crystal & space group & case & functional & remark & result \\
\hline
tetragonal Sc$_{4}$Ru$_{3}$Fe & #139 & (100)-oriented surface, 6.7 Å film & HSE06 hybrid DFT & - & density of electronic states g(E) within roughly 0.2 eV on either side of the Fermi level 0.431 states/eV per atom; spin polarisation near the Fermi level -15.00 %; maximum atom-resolved spin moment 3.406 Bohr magnetons \\
tetragonal Mg$_{4}$AlSn & #123 & (101)-oriented surface, 15.4 Å film & DFT (PBEsol) & doubtful & density of electronic states g(E) within roughly 0.2 eV on either side of the Fermi level 0.367 states/eV per atom \\
orthorhombic SrNi$_{2}$Si & #59 & (100)-oriented surface, 4.0 Å film & DFT (PBEsol) & - & density of electronic states g(E) within roughly 0.2 eV on either side of the Fermi level 0.455 states/eV per atom \\
trigonal RhPd & #156 & (11$\bar{2}$0)-oriented surface, 8.1 Å film & optB88-vdW & - & density of electronic states g(E) within roughly 0.2 eV on either side of the Fermi level 1.704 states/eV per atom \\
tetragonal Ta$_{4}$WRu & #123 & (110)-oriented surface, 9.0 Å film & DFT (PBEsol) & - & density of electronic states g(E) within roughly 0.2 eV on either side of the Fermi level 0.808 states/eV per atom \\
SrNiSi & P213 & (001) surface, 9.4 Å film & DFT-LDA & - & density of electronic states g(E) within roughly 0.2 eV on either side of the Fermi level 0.634 states/eV per atom \\
rhombohedral BaNiGa$_{2}$ & #166 & (10$\bar{1}$0)-oriented surface, 6.0 Å film & r2SCAN meta-GGA & doubtful & density of electronic states g(E) within roughly 0.2 eV on either side of the Fermi level 0.708 states/eV per atom \\
cubic Rh$_{3}$Sn & #221 & (111)-oriented surface, 11.3 Å film & rev-vdW-DF2 & - & density of electronic states g(E) within roughly 0.2 eV on either side of the Fermi level 1.132 states/eV per atom \\
rhombohedral Ba$_{6}$IrPt & #148 & - & r2SCAN meta-GGA & - & density of electronic states g(E) within roughly 0.2 eV on either side of the Fermi level 0.935 states/eV per atom \\
tetragonal Ti$_{2}$Pd$_{2}$Ag & #127 & (100)-oriented surface, 11.1 Å film & HISS & - & density of electronic states g(E) within roughly 0.2 eV on either side of the Fermi level 0.588 states/eV per atom \\
CrRh2Te4 & C2/m & (001) surface, 5.9 Å film & DFT (PBEsol) & - & density of electronic states g(E) within roughly 0.2 eV on either side of the Fermi level 0.726 states/eV per atom; spin polarisation near the Fermi level -3.00 %; maximum atom-resolved spin moment 2.361 Bohr magnetons \\
tetragonal CoPt$_{2}$ & #141 & (110)-oriented surface, 6.7 Å film & r2SCAN meta-GGA & - & density of electronic states g(E) within roughly 0.2 eV on either side of the Fermi level 0.946 states/eV per atom; spin polarisation near the Fermi level -29.52 %; maximum atom-resolved spin moment 2.301 Bohr magnetons \\
Co2Ga2Ge & P-3m1 & (10-10) surface, 3.4 Å film & HSE06 hybrid DFT & - & density of electronic states g(E) within roughly 0.2 eV on either side of the Fermi level 0.424 states/eV per atom \\
rhombohedral Rh$_{2}$NiAl$_{4}$ & #166 & (0001)-oriented surface, 20.0 Å film & DFT (PBEsol) & - & density of electronic states g(E) within roughly 0.2 eV on either side of the Fermi level 0.337 states/eV per atom \\
tetragonal YAu$_{2}$Ga$_{2}$ & #129 & (100)-oriented surface, 8.5 Å film & DFT (PBEsol) & doubtful: the cells may differ in a second way, such as a distortion that only some of them made, so their differences needn't come from the stated change & density of electronic states g(E) within roughly 0.2 eV on either side of the Fermi level 0.425 states/eV per atom \\
tetragonal HfRh$_{2}$Al$_{5}$ & #139 & - & optPBE-vdW & - & density of electronic states g(E) within roughly 0.2 eV on either side of the Fermi level 0.451 states/eV per atom \\
La$_{3}$CoAl$_{3}$Si$_{2}$ & - & (10$\bar{1}$0)-oriented film, about 12 Å thick (on the ordered crystal's own axes), with Y for the outermost La & r2SCAN meta-GGA & - & density of electronic states g(E) within roughly 0.2 eV on either side of the Fermi level 0.492 states/eV per atom \\
tetragonal La$_{3}$Co$_{2}$Si$_{2}$N$_{3}$ & #139 & (100)-oriented surface, 5.7 Å film & HSE06 hybrid DFT & - & density of electronic states g(E) within roughly 0.2 eV on either side of the Fermi level 0.280 states/eV per atom \\
monoclinic PtPdZn$_{4}$ & #12 & (110)-oriented surface, 13.4 Å film & r2SCAN meta-GGA & - & density of electronic states g(E) within roughly 0.2 eV on either side of the Fermi level 0.311 states/eV per atom \\
hexagonal Fe$_{2}$Ge & #189 & (10$\bar{1}$0)-oriented surface, 11.4 Å film & DFT (PBEsol) & - & density of electronic states g(E) within roughly 0.2 eV on either side of the Fermi level 0.807 states/eV per atom; spin polarisation near the Fermi level -56.98 %; maximum atom-resolved spin moment 2.542 Bohr magnetons \\
rock-salt InAs & Fm-3m & (110) surface, 16.0 Å film & r2SCAN+SOC & - & density of electronic states g(E) within roughly 0.2 eV on either side of the Fermi level 0.528 states/eV per atom \\
tetragonal PbTe$_{3}$ & #129 & (100)-oriented surface, 13.4 Å film & r2SCAN meta-GGA & - & density of electronic states g(E) within roughly 0.2 eV on either side of the Fermi level 0.141 states/eV per atom \\
PtGaSi & - & (101) film, about 10 Å thick (on the ordered crystal's own axes), with Sn for the outermost Ga & r2SCAN meta-GGA & doubtful & density of electronic states g(E) within roughly 0.2 eV on either side of the Fermi level 0.247 states/eV per atom \\
Hf2PdSi2 & Immm & - & DFT (PBEsol) & - & density of electronic states g(E) within roughly 0.2 eV on either side of the Fermi level 0.537 states/eV per atom; Voigt–Reuss–Hill shear modulus 100.6 GPa; E$_{VRH}$ 252.8 GPa; Poisson's ratio (Voigt–Reuss–Hill average) 0.256; polycrystalline P-wave velocity 5.375 km/s; transverse acoustic velocity v$_{T}$ in polycrystalline form 3.076 km/s \\
rhombohedral Mg$_{5}$In & #155 & (10$\bar{1}$0)-oriented surface, 9.5 Å film & r2SCAN+SOC & - & density of electronic states g(E) within roughly 0.2 eV on either side of the Fermi level 0.433 states/eV per atom \\
hexagonal Fe$_{3}$In & #194 & - & r2SCAN meta-GGA & - & density of electronic states g(E) within roughly 0.2 eV on either side of the Fermi level 0.503 states/eV per atom; spin polarisation near the Fermi level -38.10 %; maximum atom-resolved spin moment 2.725 Bohr magnetons \\
rhombohedral SrNiCuSi & #160 & (11$\bar{2}$0)-oriented surface, 10.1 Å film & r2SCAN meta-GGA & - & density of electronic states g(E) within roughly 0.2 eV on either side of the Fermi level 0.591 states/eV per atom \\
Ti$_{6}$RuFe & - & (100)-oriented film, about 11 Å thick ({110} on the underlying tetragonal axes), with Co for the outermost Fe & AM05 & - & density of electronic states g(E) within roughly 0.2 eV on either side of the Fermi level 1.137 states/eV per atom \\
trigonal PdAuSnBi & #156 & - & r2SCAN meta-GGA & - & density of electronic states g(E) within roughly 0.2 eV on either side of the Fermi level 0.400 states/eV per atom; Fermi-surface average of v$_{F}$ 9.471 10⁵ m/s \\
ZrTi4Ir & C2/m & (100) surface, 8.1 Å film & HSE06 hybrid DFT & - & density of electronic states g(E) within roughly 0.2 eV on either side of the Fermi level 0.640 states/eV per atom \\
tetragonal CaMgAu$_{2}$ & #123 & (110)-oriented surface, 12.1 Å film & DFT (PBEsol) & doubtful & density of electronic states g(E) within roughly 0.2 eV on either side of the Fermi level 0.516 states/eV per atom \\
cubic TiVMoCo & #216 & - & DFT (PBEsol) & - & density of electronic states g(E) within roughly 0.2 eV on either side of the Fermi level 0.666 states/eV per atom; Voigt–Reuss–Hill shear modulus 100.3 GPa; E$_{VRH}$ 260.6 GPa; elastic constant C$_{11}$ 399.7 GPa; elastic constant C$_{12}$ 124.8 GPa; elastic constant C$_{44}$ 81.03 GPa \\